| crystal | method | remark | result |
|---|---|---|---|
| Fm-3m Au(111) on R-3m RbErO2(0001) | r2SCAN+rVV10 with HSE06 band edges | this method failed a lab check: a barrier's change between two metals on one substrate; 4f levels left out | electron barrier 4.36 eV; hole barrier 0.728 eV |
| rhombohedral B6As(10-11) contacted by fcc Pd(111), fit 2 | r2SCAN+rVV10 with HSE06 band edges | this method failed a lab check: a barrier's change between two metals on one substrate | electron barrier 1.80 eV; hole barrier 1.59 eV |
| P6/mmm TaB2(10-12) on C2/m In2Si2O7(010) | r2SCAN+rVV10 with HSE06 band edges | this method failed a lab check: a barrier's change between two metals on one substrate | electron barrier 0.818 eV; hole barrier 3.96 eV |
| ML MoS2 contacted by TaN(100) | r2SCAN+rVV10 with HSE06 band edges | this method failed a lab check: a barrier's change between two contacts, against spectra | electron barrier 0.364 eV; hole barrier 1.71 eV |
| scheelite CaWO4(112) contacted by fcc Co(110) | r2SCAN+rVV10 with HSE06 band edges | this method failed a lab check: a barrier's change between two metals on one substrate | electron barrier 1.08 eV; hole barrier 4.50 eV |
| film of Ir(111) on ThO2(111) | r2SCAN+rVV10 with HSE06 band edges | - | electron barrier 3.16 eV |
| orthorhombic GeSe(001) contacted by fcc Al(110), fit 3 | r2SCAN+rVV10 with HSE06 band edges | this method failed a lab check: a barrier's change between two metals on one substrate | electron barrier 0.877 eV; hole barrier 0.455 eV |
| orthorhombic LaInO3(110) contacted by fcc Au(111) | r2SCAN+rVV10 with HSE06 band edges | this method failed a lab check: a barrier's change between two metals on one substrate | electron barrier 2.20 eV; hole barrier 2.15 eV |
| Sc3Si5 on top of In2AsP(001) | r2SCAN with HSE06 band edges | this method failed a lab check: a barrier's change between two contacts on one III–V crystal; this method failed a lab check: a barrier's change between two nitrides or other such compounds on Si or Ge | electron barrier -0.196 eV; hole barrier 0.947 eV |
| tetragonal PbTiO3(210) contacted by cubic LaMg2(110) | r2SCAN+rVV10 with HSE06 band edges | this method failed a lab check: a barrier's change between two metals on one substrate | electron barrier 0.410 eV; hole barrier 2.45 eV |
| Ccce AuSn4(010) on Fm-3m Mg2Ge(110) | r2SCAN+rVV10 with HSE06 band edges | this method failed a lab check: a barrier's change between two metals on one substrate | electron barrier 0.162 eV; hole barrier 0.259 eV |
| P21/c Pd7Se2(100) on P-3m1 La2O2S(0001) | r2SCAN+rVV10 with HSE06 band edges | this method failed a lab check: a barrier's change between two metals on one substrate | electron barrier 2.18 eV; hole barrier 1.90 eV |
| P6/mmm ZrB2(10-11) on P2/c ScNbO4(010) | r2SCAN+rVV10 with HSE06 band edges | this method failed a lab check: a barrier's change between two metals on one substrate | electron barrier 1.07 eV; hole barrier 4.06 eV |
| orthorhombic BaGeO3(001) contacted by fcc Pt(111) | r2SCAN+rVV10 with HSE06 band edges | this method failed a lab check: a barrier's change between two metals on one substrate | electron barrier 2.15 eV; hole barrier 3.36 eV |
| P63/mmc VP(10-10) on P63/mmc LiO(10-12) | r2SCAN+rVV10 with HSE06 band edges | this method failed a lab check: a barrier's change between two metals on one substrate | electron barrier 0.926 eV; hole barrier 3.44 eV |
| Fm-3m TiN(100) on R-3m B6P(10-11) | r2SCAN+rVV10 with HSE06 band edges | this method failed a lab check: a barrier's change between two metals on one substrate | electron barrier 1.94 eV; hole barrier 1.26 eV |
| cubic NaF(100) contacted by cubic TiRu(110), fit 2 | r2SCAN+rVV10 with HSE06 band edges | this method failed a lab check: a barrier's change between two metals on one substrate | electron barrier 2.15 eV; hole barrier 6.69 eV |
| half-Heusler YPtSb(110) contacted by cubic RhSi(110) | r2SCAN+rVV10 with HSE06 band edges | this method failed a lab check: a barrier's change between two metals on one substrate | electron barrier 0.535 eV; hole barrier 0.108 eV |
| tetragonal CdZnTe2(001) [zincblende (100)] contacted by cubic ZrIr3(100) | r2SCAN+rVV10 with HSE06 band edges | this method failed a lab check: a barrier's change between two metals on one substrate | electron barrier 1.05 eV; hole barrier 0.479 eV |
| TiAl on top of GaSb(100) | r2SCAN with HSE06 band edges | this method failed a lab check: a barrier's change between two contacts on one III–V crystal; this method failed a lab check: a barrier's change between two nitrides or other such compounds on Si or Ge | electron barrier 0.279 eV; hole barrier 0.258 eV |
| rhombohedral AlF3(01-12) contacted by TiSi2(010) (Cmcm) | r2SCAN+rVV10 with HSE06 band edges | this method failed a lab check: a barrier's change between two metals on one substrate | electron barrier 2.83 eV; hole barrier 7.91 eV |
| Ho on top of AlAs(001) | r2SCAN with HSE06 band edges | this method failed a lab check: a barrier's change between two contacts on one III–V crystal; this method failed a lab check: a barrier's change between two nitrides or other such compounds on Si or Ge; 4f levels left out | electron barrier 0.436 eV; hole barrier 1.56 eV |
| ML WSe2 contacted by Au(111) | r2SCAN+rVV10 with HSE06 band edges | this method failed a lab check: a barrier's change between two contacts, against spectra | electron barrier 0.925 eV; hole barrier 0.824 eV |
| film of Sb(0001) on LiGaO2(010) | r2SCAN+rVV10 with HSE06 band edges | - | electron barrier 1.75 eV |